Calculated properties

- gas-phase protolytic ligand exchange between PtF₆ and HN(CH₃)₂ forming Pt(N(CH₃)₂)F₅ and HF: PW6B95-D3(BJ)//ωB97X-D3(BJ) (remark: the same calculation in ωB97M-V missed its lab check on transition metals' reaction enthalpies; spin-contaminated; a species has a lower, rearranged form; strong spin-orbit coupling is left out) reaction enthalpy at 298 K -318.5 kJ/mol
- entrance-channel complex of the gas-phase HfH₂I₂ + BH₃ → HfH₃I + BH₂I exchange reaction, S = 0: r2SCAN-D4//ωB97X-D3(BJ) (remark: not checked against measurements) enthalpy at 298 K relative to the separated reactants -248.2 kJ/mol